TM run on Zr2RuGa8 (P4/mmm) finished: density of states within about 0.4 eV of the Fermi level = 0.379 states/eV per atom
r2SCAN meta-GGA run on Fe2Ga2S5 (P-3m1), sheet, 1 layer (remark: not the ground state) finished: ionization potential = 4.32 eV
MS-B86bl run on MgRh2Si (Fm-3m) finished: calculated band gap = 0.00 eV
r2SCAN meta-GGA run on Ag3Cu7 (P4/mmm) finished: lattice constant a = 2.864 Å, lattice constant c = 16.11 Å, density = 9.657 g/cm³, mean distance to the nearest neighbour = 2.546 Å, shortest distance between two atoms = 2.459 Å
DFT (PBEsol) run on BaOsFeO6 (P312) (remark: doubtful) finished: bulk modulus = 104 GPa
SevenNet-l3i5 (machine-learned potential) run on HfZr3Ni2Ge2Si2 (Cm) finished: shear modulus (Hill average) = 65.86 GPa, Young's modulus (Hill average) = 172.6 GPa, highest zone-centre vibration of the computed cell = 391.3 cm⁻¹, energy of mixing from Hf2NiGeSi and Zr2NiGeSi in the C2/m structure = 7.427 meV/atom, Poisson's ratio (Hill average) = 0.310, longitudinal speed of sound in a polycrystal = 5.550 km/s
r2SCAN+SOC run on Nb5Cu4Si4 (I4/m), Ag atom occupying a Cu lattice site (AgCu), 1 out of 12 finished: density of states within about 0.4 eV of the Fermi level = 0.319 states/eV per atom
r2SCAN+SOC run on Sn2GeSi (Cm), neutral Sn vacancy (next to 3 Ge and 1 Sn), 24-atom cell finished: density of states within about 0.4 eV of the Fermi level = 0.178 states/eV per atom